Crystal  Case  Functional  Remark  Result
the gas-phase reaction Al(nPr)Cl2 → AlHCl2 + propene  -  PBE0-D3(BJ)  not checked against measurements  ΔH_298K for the reaction 133.7 kJ mol⁻¹; reaction entropy at a temperature of 298 K and a pressure of 1 bar 155 J/(mol K)
the gas-phase ligand exchange RhH(CO)4 + AlCl3 → RhCl(CO)4 + AlHCl2  -  PBE0-D3(BJ)//ωB97X-D3(BJ)  not checked against measurements  298 K reaction enthalpy 143.8 kJ mol⁻¹
gas-phase abstraction Pt(CH3)2(cod) + Cl → Pt(cyclo[CH2CH2CHCHCH2CHCHCH])(CH3)2 + HCl  cod: 1,5-cyclooctadiene  ωB97M-V//ωB97X-D3(BJ)  this method missed its lab check on transition metals' reaction enthalpies  298 K reaction enthalpy -57.4 kJ mol⁻¹; ΔG_rxn (100 °C, 1 bar) -71.5 kJ mol⁻¹; ΔG_rxn (200 °C, 1 bar) -75.4 kJ mol⁻¹; ΔG_rxn (300 °C, 1 bar) -79.3 kJ mol⁻¹; ΔG_rxn (400 °C, 1 bar) -83.3 kJ mol⁻¹
gas-phase reaction BCl2(NEtMe) → BCl2(NHMe) + C2H4  -  PBE0-D3(BJ)  not checked against measurements  ΔH_298K for the reaction 91.3 kJ mol⁻¹; reaction entropy at a temperature of 298 K and a pressure of 1 bar 162 J/(mol K)